1. orthorhombic Ga3AlO6 (010) surface (Pna21, No. 33): r²SCAN+rVV10 (remark: about 0.5 eV less on a face of like energy) E_vac − E_VBM (semilocal DFT) 8.19 eV, χ (semilocal DFT) 4.56 eV
2. rhombohedral KSc(CO3)2 (R-3c, No. 167): r²SCAN volume 12.8 Å³/atom